Computed values

Stillinger-Weber (force field) predicts that Hg5ZnSeSTe4 in P3m1 (1 + 1 superlattice) has a VRH shear modulus G of 17.16 GPa, a Young's modulus (Voigt–Reuss–Hill average) of 46.11 GPa, an elastic modulus C11 of 73.31 GPa, an elastic modulus C12 of 37.81 GPa, an elastic modulus C13 of 35.49 GPa and an elastic modulus C33 of 78.79 GPa.
MACE-MPA-0 (machine-learned potential) predicts that PbRhSn in Cmce (superlattice with a 1 + 1 repeat) has a VRH shear modulus G of 32.85 GPa, a Young's modulus (Voigt–Reuss–Hill average) of 87.26 GPa, a maximum zone-centre phonon frequency ω_max of the modelled cell of 177.8 cm⁻¹, a VRH Poisson's ratio of 0.328, a longitudinal wave speed cL in a polycrystal of 3.469 km/s and a polycrystalline transverse sound velocity of 1.755 km/s.